Calculations on AuBr3 (space group P21/c) with DFT (LDA) (remark: doubtful) yield a hole mass (harmonic mean over directions) of 2.563 m_e.
With r²SCAN+rVV10, we obtain for Y4Hf3Zr3O18 (space group Cm) a hole mass (harmonic mean over directions) of 1.335 m_e.
Calculations on alpha-silver antimony sulfide (space group C2/c, #15) (+2.4% biaxial strain in the (100) plane, other dimensions held) with DFT-PBEsol (remark: doubtful) yield a hole mass (harmonic mean over directions) of 0.735 m_e.
Calculations on orthorhombic ScInSi2O7 (space group Imma, #74) with DFT-PBEsol yield a hole mass (harmonic mean over directions) of 1.101 m_e.
Calculations on trigonal PbMn2F6 (space group P-31m, #162) with WC (remark: doubtful) yield a hole mass (harmonic mean over directions) of 2.895 m_e.
Calculations on rhombohedral SrCaS2O8 (space group R-3, #148) (+1.6% uniaxial strain along [0001], other dimensions held) with WC yield a hole mass (harmonic mean over directions) of 2.728 m_e.
Calculations on tetragonal Ba2AgSbO6 (space group I4/m, #87) (+1.2% uniaxial strain along [001]) with DFT (r2SCAN) (remark: doubtful: two programs disagree under PBEsol) yield a hole mass (harmonic mean over directions) of 2.492 m_e.
Calculations on SrCu2SiS4 (space group P-42c) (at 1.5 GPa) with DFT-PBEsol yield a hole mass (harmonic mean over directions) of 1.305 m_e.
With DFT-PBEsol, we obtain for orthorhombic TaNbN2 (space group Imm2, #44) (-1% biaxial strain in the (001) plane) (remark: doubtful) a hole mass (harmonic mean over directions) of 0.785 m_e.
With DFT (r2SCAN), we obtain for monoclinic ZnN6 (space group C2, #5) (at 6 GPa) (remark: doubtful) a hole mass (harmonic mean over directions) of 1.435 m_e.
With DFT (r2SCAN), we obtain for Cs2Cu2HfSe4 (space group C2) (remark: doubtful: the gap is so narrow that the bands may be inverted) a hole mass (harmonic mean over directions) of 1.786 m_e.
With DFT (LDA), we obtain for monoclinic GaAlBAs3 (space group Cm, #8) a hole mass (harmonic mean over directions) of 0.178 m_e.
Calculations on tetragonal K3In2Br5 (space group I4/mmm, #139) (-3.6% biaxial strain in the (100) plane) with DFT-PBEsol yield a hole mass (harmonic mean over directions) of 0.386 m_e, an energy relative to the unstrained cell of 9.198 meV/atom and a mean in-plane stress, positive in tension of -1.216 GPa.
Calculations on monoclinic GeIBr (space group C2/m, #12) with r²SCAN+rVV10 (remark: doubtful) yield a hole mass (harmonic mean over directions) of 1.436 m_e.
With HSE06+D3(BJ), we obtain for monoclinic PoSe2 (space group C2/m, #12) (remark: doubtful) a hole mass (harmonic mean over directions) of 0.227 m_e.
Calculations on monoclinic Sr2Ca2MgCdP4 (space group Cm, #8) with DFT (r2SCAN) yield a hole mass (harmonic mean over directions) of 0.461 m_e.